DFT results

r²SCAN+rVV10 gives hexagonal HfB<sub>2</sub>(10-11)/orthorhombic perovskite BaTiO<sub>3</sub>(100) (remark: this method failed a lab check: work of separation) a separation work of 2.00 J/m².
r²SCAN+rVV10 predicts that P63/mmc Mg(10-10) on Pnna GeAsSe(001) (remark: this method failed a lab check: work of separation) has a separation work of 0.786 J/m².